When the band of the O-H stretch of hydrogen-bonded OH bonded to Hf and Si (one mode per cell) at the reacting site before the step O-HfCl3* + N2H4 → O-HfCl2(NHNH2)* + HCl (earlier: HfCl4 binds at O-H and loses Cl as HCl) on OH-terminated α-cristobalite SiO2(101) with 4.9 single Si-OH groups per nm² (in-plane cell area of 1.6 nm²) is calculated with rev-vdW-DF2 (remark: not checked against measurements), the IR band intensity per simulation cell (electric field along the surface normal) is 0.4 km/mol.
We ran r2SCAN ΔSCF on a Cd dopant on a Zr site in m-zirconium oxide (charge 0, atom: O with 1 O at 1.48 Å and 3 Zr at 2.23 to 2.29 Å, 4.5 Å from the defect) (remark: such values missed their lab check) and found that its O 1s BE shift referenced to the same crystallographic site in the pristine host is 3.01 eV, its O 1s core-level shift with respect to the site-averaged pristine bulk value is 2.78 eV, its O 1s BE shift due to initial-state effects, relative to the same lattice site in the pristine bulk is 2.88 eV and its core-hole screening component of the oxygen 1s XPS chemical shift vs. the same crystallographic site in the defect-free crystal is 0.13 eV.
We ran a collision-limit estimate on PBE0-D3(BJ) on the gas-phase reaction Mo(C2H4)(CO)5 → Mo(C2H4)(CO)4 + CO (remark: not checked against measurements) and found that its upper bound on log10(k∞/s⁻¹) at 200 °C is 2.0, its upper bound on log10(k∞/s⁻¹) at 300 °C is 4.8 and its upper bound on log10(k∞/s⁻¹) at 400 °C is 6.8.
When AlN(10-10), with one OH on each top Al and one H on each top N, after replacing 6.5 OH per nm² by F (0.93 nm² cell) is calculated with r2SCAN+rVV10 (remark: the starting surface has a lower form), the back bonds broken per computational cell is 0.0.
When aqueous-phase [Cu(C3H4N2)2]+ (linear, singlet, ligand bound by 2 ring N, protonated at ring N ×2; ligand, in any protonation state: pyrazole) is calculated with ωB97M-V/SMD//B3LYP-D4 with no outer waters, the HOMO level is -9.464 eV, the LUMO energy (may be a diffuse state) is 0.803 eV, the solvation energy ΔE_solv in implicit solvent is -211.4 kJ mol⁻¹ and the dipole moment relative to the centre of mass is 3.97 D.
We ran transition-state theory with Eckart tunneling on r2SCAN-D4//ωB97X-D3(BJ) on the vapor-phase conversion of CuCl and SiH(CH3)3 into CuH and SiCl(CH3)3 by exchange of ligands (remark: not checked against measurements; overstated, as the saddle lies below the reactants; the pair may be trapped as a complex) and found that its common logarithm of the high-pressure limiting rate coefficient in cm³ molecule⁻¹ s⁻¹ at 100 °C is -9.7, its common logarithm of the high-pressure limiting rate coefficient in cm³ molecule⁻¹ s⁻¹ at 200 °C is -9.7, its common logarithm of the high-pressure limiting rate coefficient in cm³ molecule⁻¹ s⁻¹ at 300 °C is -9.7 and its common logarithm of the high-pressure limiting rate coefficient in cm³ molecule⁻¹ s⁻¹ at 400 °C is -9.8.
When cyclo[CCH2CH2CHCHCH2CH2CH] adsorbed on Ir(111) precovered with 5.0 O per nm² (in-plane cell area 1.61 nm²) is calculated with r2SCAN+rVV10//rev-vdW-DF2 (remark: the same calculation in rev-vdW-DF2 missed its lab check on clean surfaces), the formation energy referenced to gas-phase CH4 and H2 is 6.98 eV.
We ran RPBE//rev-vdW-DF2 on CH3 adsorbed on Si-terminated TiSi(210) (axes b < c < a) (remark: the same calculation in rev-vdW-DF2 missed its lab check) and found that its E_ads (negative if bound) is -1.43 eV and its formation energy referenced to gas-phase CH4 and H2 is 0.94 eV.